Calculated properties

| crystal | symmetry | theory | Voigt–Reuss–Hill shear modulus [GPa] | Hill-averaged Young's modulus [GPa] | elastic constant C$_{11}$ [GPa] | elastic constant C$_{12}$ [GPa] | elastic constant C$_{13}$ [GPa] | elastic constant C$_{33}$ [GPa] |
|---|---|---|---|---|---|---|---|---|
| tetragonal Cu$_{2}$GeMgTe$_{4}$ | I$\bar{4}$2m, No. 121 | DFT (PBEsol) | 19.20 | 51.23 | 68.22 | 45.24 | 42.80 | 65.66 |